Calculated properties

Compound, Space group, Case, Theory, Remark, Result
ligand-exchange equilibrium [Ge(OH)₄] + C₆H₈O₇ ⇌ [Ge(C₆H₆O₇)(OH)₂(H₂O)] + H₂O in water, -, "ligand, in any protonation state: citrate", LC-ωPBE-D3(BJ)/SMD//B3LYP-D4 with no outer waters, "not checked against measurements, and ωB97M-V/SMD's mean absolute error on binding constants is 8.1 log units", logarithm of the equilibrium constant (log_10 K) at 25 °C -1.5
W-site Ru in free-standing 2H-WS₂ single layer, -, -, HSE06, "such sites, shapes and spins missed their lab check", "total magnetic moment (spin only) in charge state +2 0.0 μB; separation between the Ru atom and its closest neighbour, S, for q = +2 2.37 Å; Bader charge of the Ru atom in charge state +2 0.52 e; total magnetic moment (spin only) in charge state +1 1 μB; separation between the Ru atom and its closest neighbour, S, for q = +1 2.33 Å; Bader charge of the Ru atom in charge state +1 0.55 e"
amorphous indium-zinc oxide (1:3 In:Zn), -, "Zn atom (bonded to 4 O; 3.93 Å from the defect) (the higher in coupling of 2 such) at an O vacancy holding one H (charge +1; as H on metal; the missing O was bonded to 1 In and 3 Zn; nearest metals Zn at 1.9 Å, Zn at 1.9 Å, Zn at 2.5 Å, In at 2.7 Å and In at 3.3 Å)", LAK on r²SCAN geometries, such values missed their lab check; a learned potential made the glass; the structure isn't a minimum in HSE06, ⁶⁷Zn NQCC (C_Q) 19.5 MHz
initially unpassivated nickel (111) surface with chlorine adsorbed to an areal density of 6.4 atoms/nm², -, "removal of one surface atom as NiCl2(g), simulation cell with a 0.62 nm² cross-section parallel to the surface", RPBE//r²SCAN+rVV10, not checked against measurements; an upper bound; its electronic state is in doubt, "removal energy at the easiest site found, with any ligands taken from the surface 3.31 eV"
neutral B atom interacting with a neutral P atom in vacuum, -, "state: lowest found, energy reference: free atoms", scalar-relativistic CCSD(T), not checked against measurements, interaction energy ΔE_int at 0.35 Å 587.6 eV; interaction energy ΔE_int at 0.4 Å 419.2 eV; interaction energy ΔE_int at 0.45 Å 304.8 eV; interaction energy ΔE_int at 0.5 Å 226.0 eV; interaction energy ΔE_int at 0.6 Å 131.9 eV; interaction energy ΔE_int at 0.7 Å 82.55 eV
gaseous BHI, -, name: hydridoiodoboron, ωB97X-D3(BJ), -, interatomic distance d(B-H) 1.192 Å; interatomic distance d(B-I) 2.072 Å; θ(H–B–I) 125 deg
a-HfO₂ (6.7 OH/nm²), -, "reaction O-H* + HfCp2Cl2 → O-Hf(C5H5)Cl2* + CpH (HfCp2Cl2 = dichlorobis(cyclopentadienyl)hafnium) at a full inhibitor layer of bis(dimethylamino)dimethylsilane (bound by SiMe2(NMe2)2 + H* → SiC4H12N* + C2H7N; 1.7 per nm²), less one molecule per cell,, in-plane cell area 1.19 nm², pressure of the gas 10 Pa", transition-state theory on ωB97M-V//r²SCAN+rVV10, "not checked against measurements; from a constrained structure, not a true saddle; one patch of a glass that a learned potential made; with estimated vibrations", log10 of the forward rate constant from the adsorbed state (s⁻¹) at 250 °C -11.1
HfZrO4, Cmmm, Pb on Hf's site, r2SCAN, this charge state isn't settled, "r_min(Pb–O), charge state q = +1 2.12 Å; off-center distance of the Pb dopant, charge state +1 0.11 Å"
interstitial Cl in amorphous In-Ga-O with an In/Ga atomic ratio of 1/1, -, "site optimized at q = -1 to chloride, Cl bound to Ga, In and In neighbors at 2.52, 2.70 and 2.80 Å respectively, εF at the CBM, Cl chemical potential from ½Cl₂", DD-PBE0, a learned potential made the glass; not checked against measurements; one site in one model, charged-state formation energy (q = -1) 0.12 eV
the gas-phase dissociative ionization e⁻ + MoO2Me → MoO2⁺ + CH3 + 2 e⁻, -, -, B2GP-PLYP-D3(BJ)//ωB97X-D3(BJ), not checked against measurements; spin-contaminated, thermochemical onset at 0 K 11.63 eV
SrCu₂Ga, "R-3m, rhombohedral", "orientation-averaged, single crystal, diffuse surface scattering (p = 0)", r²SCAN + a Boltzmann size-effect model, not checked against measurements; its bulk resistivity comes from a calculation that missed its lab check, 295 K resistivity of a 5 nm-thick film 62.2 micro-ohm cm; 295 K resistivity of a 10 nm-thick film 48.2 micro-ohm cm; 295 K resistivity of a 20 nm-thick film 40.8 micro-ohm cm; 295 K resistivity of a 50 nm-thick film 36.4 micro-ohm cm
atomic F on the Si-terminated C54-TiSi2(111) surface, -, "axes a < b < c, 1.5 F atoms/nm², most stable site", r²SCAN+rVV10 on rescaled rev-vdW-DF2 geometries, the same calculation in rev-vdW-DF2 missed its lab check on pure metals; the clean surface is partly reconstructed, "adsorption energy (F taken from gaseous HF minus ½ H2, negative if exothermic) -1.25 eV"